First-principles data

r2SCAN shifted to the HSE06 gap gives monoclinic AlO4V in P2/c a refractive index at long wavelengths of 2.49, an electronic permittivity of 6.21, a refractive index at 589 nm of 2.69, a birefringence at long wavelengths of 0.224, a birefringence at 589 nm of 0.325 and a Abbe number of 8.5.
DFT-HSE06 gives tetragonal CeF8Li2Pu in I-4 a sizes of the largest moments within atomic spheres (Pu) of 4.46 μB and a sizes of the largest moments within atomic spheres (Ce) of 0.94 μB.
r2SCAN+U gives monoclinic AsNiO6Pt2 in C2/c an elastic constant (C46) of -12.2 GPa.
DFT-r2SCAN predicts that orthorhombic Sc2Si5W4 in Ibam has a states at Fermi level with spin-orbit coupling of 0.42 per eV per atom and a cohesive energy with spin-orbit coupling of 6.09 eV/atom.
DFT-r2SCAN gives Lu4Zn5Ge6 in Cmc21 an interband ε2 (0.5 eV) of 39, an interband ε2 (0.75 eV) of 26, an interband ε2 (1 eV) of 21, an interband ε2 (1.25 eV) of 17, an interband ε2 (1.5 eV) of 18 and an interband ε2 (2 eV) of 23.
DFT-r2SCAN predicts that tetragonal Mg4Rh5V in P4/mmm has an energy of formation of -0.49 eV/atom.
DFT-r2SCAN gives Ni2PtCu5 in I4/mmm a site moments (Ni) of 0.28 μB.
DFT-r2SCAN predicts that delafossite AlAuO2 in R-3m has an electron mass (in the ab plane) of 1.2 m_e and an electron mass (along c) of 0.29 m_e.